Simulation summary

Formula & Space group & Case & Theory & Remark & Result \\
\hline
Au$_2$CuAg$_5$ & No. 139 & - & r²SCAN & - & mean density of states in a window of roughly ±0.4 eV centred on E$_F$ 0.263 states/eV per atom; mixing enthalpy with respect to Pm-3m AuCu$_3$ and Pm-3m AuAg$_3$ 42.35 meV per atom \\
Y$_3$RhSi$_3$ & No. 2 & neutral Si vacancy defect (VSi) (next to 3 Rh, 1 Si and 5 Y), 28-atom cell, from the pure elements & BEEF-vdW & doubtful: it includes the strain energy of another functional's geometry & energy of formation 2.50 eV \\
Rh$_4$InSe$_8$ & No. 216 & - & r²SCAN & - & unit-cell parameter a 10.60 Å; ρ 6.454 g/cm^3; nearest-neighbor distance averaged over all atoms 2.496 Å; minimum interatomic distance 2.459 Å \\
Al2CO & I-42d & neutral H interstitial, 32-atom cell & HSE06 & doubtful & total magnetization of the cell 0.250 μ_B; highest spin moment of any atom 0.004 μ_B \\
In12SnBi3 & P4/mmm & neutral In vacancy (site 5 of 5), 32-atom cell & PBEsol & - & mean outward relaxation of the nearest neighbours around the defect -0.072 Å; maximum atomic displacement in the host lattice 0.430 Å \\
Sc2NiCu6 & C2/m & - & PBEsol & - & mean density of states in a window of roughly ±0.2 eV centred on E$_F$ 0.400 states/eV per atom \\
YScB$_4$ & No. 191 & Hf replacing Y (HfY), 1 in 9 & HSE06 & - & mean density of states in a window of roughly ±0.4 eV centred on E$_F$ 0.233 states/eV per atom \\
Ge$_2$Sb$_4$STe$_7$ & No. 8 & neutral interstitial H (H$_{i}$), 42-atom cell, from the pure elements & PBEsol & doubtful: it includes the strain energy of another functional's geometry & energy of formation 0.33 eV \\
Ti$_5$TaCo$_6$ & - & (010) slab, about 12 Å thick ({110} on the underlying cubic axes), with Ir for the outermost Co & BLYP & - & total magnetic moment per atom 0.20 Bohr magnetons per atom \\
HfSnPtSe$_6$ & - & neutral antisite Se on the Pt sublattice (SePt) in a sheet, 36-atom cell, from the pure elements & r2SCAN+D3(BJ)-ATM & - & energy of formation 1.84 eV \\
Ti3C2Si & P63/mmc & Zn substituting for Ti (6-fold site), 1 in 24 & r2SCAN+D3(BJ)-ATM & - & substitutional energy 5.27 eV \\
Ti$_3$Ru & No. 225 & - & BEEF-vdW & - & atomic volume 15.8 Å^3/atom \\
Mn2CoSb & F-43m & neutral Sb vacancy, 32-atom cell, from the pure elements & r²SCAN & doubtful: the run may have ended in a false, metastable or unconverged electronic or spin state & energy of formation -2.63 eV \\
MnRh$_6$In$_5$ & No. 65 & - & PET-OMat-S (machine-learned potential) & - & atomic volume 16.5 Å^3/atom \\
W$_3$GaAl$_3$Ge$_2$ & No. 5 & - & PBEsol & - & mean density of states in a window of roughly ±0.4 eV centred on E$_F$ 0.354 states/eV per atom \\
HfFeGe & I4/mmm & (001) surface, 19.7 Å film & LDA & - & total magnetic moment per atom 0.58 Bohr magnetons per atom \\
Sc2InAlC & P4/mmm & Ga substituting for In, 1 in 6 & HSE06 & - & substitutional energy -0.23 eV \\
Sc2TiAs3 & I4/mmm & (110) surface, 5.3 Å film & PBEsol & - & mean density of states in a window of roughly ±0.2 eV centred on E$_F$ 0.426 states/eV per atom \\
Hf6Ir5Rh & P-1 & neutral Hf interstitial, 24-atom cell & HSE06 & - & mean density of states in a window of roughly ±0.4 eV centred on E$_F$ 0.391 states/eV per atom \\
MgCr$_6$P$_4$ & No. 187 & neutral P vacancy defect (VP) (6-fold site), 33-atom cell & PBEsol+DMFT & - & max. long-lived d moment (PM state) 0.851 μ_B; largest instantaneous d-shell magnetic moment 2.154 μ_B \\
Hf3Ru2Ir & P4/mmm & - & HSE06 & - & mean density of states in a window of roughly ±0.4 eV centred on E$_F$ 0.380 states/eV per atom \\
HfTiSnS6 & Cm, No. 8 & 2D form, 1-layer & r2SCAN+D3(BJ) & - & conduction band minimum below the vacuum level 5.69 eV \\
ScAlGe & No. 139 & (001)-oriented surface, 13.7 Å film & LDA & - & work function φ 3.70 eV \\
TiPdSi & No. 62 & Zr replacing Ti (ZrTi), 1 in 8 & LDA & doubtful: it includes the strain energy of another functional's geometry & substitutional energy -0.35 eV \\
MgHf$_3$Pd$_{12}$ & No. 123 & - & PBEsol & doubtful & mean density of states in a window of roughly ±0.4 eV centred on E$_F$ 0.401 states/eV per atom \\
Cu$_2$MoO$_5$ & No. 12 & - & HSEsol & - & calculated HOMO-LUMO gap 2.697 eV; highest spin moment of any atom 0.755 μ_B \\
ZrVS$_4$ & No. 7 & - & PBEsol & - & softest optical mode frequency at q = 0 (negative if unstable) 71.46 cm^-1 \\
Li3Hg2In3Se8 & P-4 & - & HSE06 & - & atomic volume 27.1 Å^3/atom \\
ThSiSe & No. 139 & Ni replacing Si (NiSi), 1 in 10 & HSE06 & doubtful & mean density of states in a window of roughly ±0.4 eV centred on E$_F$ 0.204 states/eV per atom \\
LiSrP & No. 187 & (11-20)-oriented surface, 8.5 Å film & TASK & - & calculated band-gap energy 1.80 eV \\
Sr$_2$CaAg$_3$ & No. 164 & (10-10)-oriented surface, 9.3 Å film & HSE06 & - & calculated band-gap energy 0.00 eV \\
SrMg8Zn4 & C2/m & - & HISS & doubtful & mean density of states in a window of roughly ±0.4 eV centred on E$_F$ 0.318 states/eV per atom \\